BiVC₂ in #156, free-standing 2D crystal, number of layers: 2 | DFT (LDA) | density of states N(E) averaged over approximately E_F ± 0.2 eV 0.506 states/eV per atom
zirconium disulphide, neutral zirconium monovacancy in a sheet, 36 atoms/cell | DFT (PBEsol) | IP 6.4 eV
TaNbAsP in Imm2, (010) surface, 3.4 Å film | DFT (PBE) | surface formation energy 1.8 J/m2
tungsten(IV) sulfide, neutral tungsten monovacancy in a sheet, 36 atoms/cell | hybrid DFT (HSE06) | IP 6.1 eV
MnSnGe in P4/nmm, (100) surface, 8.6 Å film | DFT (PBE) (remark: not the ground state) | average nearest-neighbor distance ⟨d_NN⟩ 2.537 angstrom | height difference between the highest and lowest nuclei in the film 6.895 angstrom | minimum atomic pair distance r_min 2.405 angstrom
K₉Te₃H₂F in #164, chlorine replacing tellurium (site 2 of 2), substitution level 1/6 | DFT (PBEsol) | cell spin magnetic moment 1 Bohr magnetons | maximum local spin moment 0.021 Bohr magnetons
InGa₂Al₃As₃P₃ in #1 | PET-OMAD-S (machine-learned potential) | G_H 36.20 GPa | VRH-averaged elastic modulus E 92.71 GPa | highest Gamma-point phonon wavenumber of the calculated cell 422.8 cm^-1 | E_mix (ref. InGa₂Al₃As₆ and InGa₂Al₃P₆, both P1) 5.129 meV per atom | Poisson's ratio (Voigt–Reuss–Hill average) 0.280 | empirically estimated Vickers hardness 5.466 GPa
boron monophosphide, (110)-cut slab, thickness ≈ 8 Å, As substituted for the outermost P | HSE06@PBE | IP 5.6 eV